DFT results

## MoWSSe3 [P3m1], 2:2 superlattice
r2SCAN+rVV10 results
reciprocal of the direction-averaged inverse hole effective mass: 0.829 m₀

## NaAgCl2 [P4/mmm], 1:1 superlattice
DFT-PBE results
reciprocal of the direction-averaged inverse hole effective mass: 0.741 m₀
GH: 11.88 GPa
Young's modulus (Voigt–Reuss–Hill average): 31.83 GPa
Voigt-Reuss-Hill Poisson ratio ν_VRH: 0.340
longitudinal wave speed cL in a polycrystal: 3.640 km s⁻¹
speed of sound (shear waves, polycrystal): 1.794 km s⁻¹